Simulation summary

compound  space group  case  functional  remark  result
Al1 Cu2 Fe1 O4(11-20)  P-3m1, #164  5.6 Å slab  r2SCAN  -  surface energy per unit area 1.09 J/m2
Al1 Cs1 F6 Hg1  P312, #149  neutral mercury self-interstitial (Hg_{i}), 27-atom supercell, referenced to the pure elements  SevenNet-l3i5 (machine-learned potential)  -  E_f 0.52 eV
Ge1 Si3 V1 W1  P4mm, #99  -  PBEsol  -  wavenumber of the lowest-lying optical phonon at the Brillouin zone centre (negative if imaginary) 177.3 1/cm
Ga1 Mn1 Ni1 Ru1(110)  F-43m, #216  4.1 Å slab  PBEsol  -  magnetization M 0.86 μ_B/atom
Cr1 Mg3 N4  Pmn21, #31  carbon incorporated on the nitrogen sublattice (C_{N}) (site 2 of 3), 1 out of 16  PBEsol  doubtful  theoretical max. energy gap near E_F 1.100 eV
Ni7 Pd5 Sc2 Ti2  I-42m, #121  -  PBEsol  -  formation energy -0.56 eV atom⁻¹
Ni1 Si1 Zr1  Pnma, #62  neutral zirconium-on-nickel antisite (Zr_{Ni}), 24-atom simulation cell  MS-B86bl  -  density of states within about 0.4 eV of the Fermi energy 0.548 states/eV per atom
In4 P3 Sb1  P1, #1  aluminum incorporated on the indium sublattice (Al_{In}) (site 1 of 8), 1 out of 16  HSE06  -  theoretical max. energy gap near E_F 0.406 eV; theoretical ε(lowest unoccupied) − ε(highest occupied) 0.406 eV
C5 Si2 Ti1 W2  P3m1, #156  neutral silicon vacancy (V_{Si}) (site 1 of 2), 40-atom supercell, referenced to the pure elements  PET-OMat-S (machine-learned potential)  -  E_f 4.11 eV
Ag1 Au2 Zn4(0001)  R-3m, #166  20.7 Å slab  GAM  -  electron work function 4.02 eV
RhZnSb  F-43m  (110) surface, 17.1 Å film  LDA  -  electron work function 4.85 eV
Au2 La1(110)  Imma, #74  3.9 Å slab  HSE06  doubtful: it includes the strain energy of another functional's geometry  surface energy per unit area 0.99 J/m2
Ag1 B1 C4 N4  P-43m, #215  tellurium incorporated on the silver sublattice (Te_{Ag}), 1 out of 4  r²SCAN+rVV10  -  total spin magnetic moment of the cell 1 μB; largest on-site spin moment 0.275 μB
Al1 Co2 Zr2(100)  P4/mbm, #127  6.9 Å slab  SOGGA  -  electron work function 3.53 eV
Al1 As1 Ga4 P4  I-4, #82  neutral fluorine interstitial (F_{i}), 30-atom supercell, referenced to the pure elements  SCAN+rVV10  doubtful: it includes the strain energy of another functional's geometry  E_f -1.26 eV
Bi3AsTe3  P21/m  (010) surface, 6.5 Å film  LDA  -  electron work function 4.25 eV
K1 O6 Pb2 Ru1(010)  P21/c, #14  6.3 Å slab  HSEsol  -  magnetization M 0.10 μ_B/atom
Al2 Ge1 Se1  I-42d, #122  -  LDA  -  effective mass of electrons 0.33 mₑ
Cl2 I4 Rb2 Tc1  C2/m, #12  -  MACE-MPA-0 (machine-learned potential)  -  average volume per atom 40.4 Å3/atom
Au4 Ni1  I4/m, #87  -  MACE-MPA-0 (machine-learned potential)  -  wavenumber of the lowest-lying optical phonon at the Brillouin zone centre (negative if imaginary) 58.16 1/cm
Ag1 La1 Se3 Sr1  P21/m, #11  -  HISS+SOC  -  theoretical min. direct gap 2.242 eV
Ge2 Hf1 Ta1 V2  P4mm, #99  zirconium incorporated on the hafnium sublattice (Zr_{Hf}), 1 out of 4  PBEsol  -  density of states within about 0.4 eV of the Fermi energy 0.488 states/eV per atom
Al4 C1 O4  Cmc21, #36  tellurium incorporated on the aluminum sublattice (Te_{Al}) (site 3 of 3), 1 out of 24  DSH  -  theoretical max. energy gap near E_F 3.265 eV; theoretical ε(lowest unoccupied) − ε(highest occupied) 3.265 eV; total spin magnetic moment of the cell 1 μB; largest on-site spin moment 0.183 μB
Au2 Cu2 Ni5  Immm, #71  -  BEEF-vdW  doubtful: it includes the strain energy of another functional's geometry  mixing energy relative to Ni5Cu4 and Ni5Au4 in the I4/mmm structure 2.325 meV atom⁻¹
Ga3 N6 Sc1 Y2  C2, #5  -  PBEsol  -  effective mass of electrons 0.43 mₑ
Co1 Ir3(11-20)  P-6m2, #187  5.4 Å slab  PBEsol  -  mean nearest-neighbour distance 2.491 Å; slab thickness d between the centres of the outermost atoms 3.905 Å; minimum interatomic distance 2.429 Å
YRh2PdGa4  R-3m  -  PBEsol  -  C33 142.8 GPa; C44 50.85 GPa; Hill-averaged Poisson ratio 0.341; polycrystalline longitudinal sound velocity 4.571 km s⁻¹; polycrystalline transverse sound velocity 2.245 km s⁻¹; Debye temperature (elastic) 296.8 K
MgHfRhGa  F-43m  neutral Ga vacancy, 32-atom cell  HSEsol  -  density of states within about 0.4 eV of the Fermi energy 0.409 states/eV per atom
As1 Ga1 In2 Sb2(100)  I-4m2, #119  4.4 Å slab  MACE-MPA-0 (machine-learned potential)  -  surface energy per unit area 0.36 J/m2
B8 BaO  -  -  MACE-MPA-0 (machine-learned potential)  -  average volume per atom 21.6 Å3/atom
O6 Sr2 Ta1 Zr1  P-1, #2  vanadium incorporated on the tantalum sublattice, 1 out of 4  HSE06  doubtful: it includes the strain energy of another functional's geometry  energy of substitution -2.58 eV
Al1 C1 Ti3  R-3m, #166  bromine incorporated on the carbon sublattice (Br_{C}), 1 out of 7  LDA  -  density of states within about 0.4 eV of the Fermi energy 0.863 states/eV per atom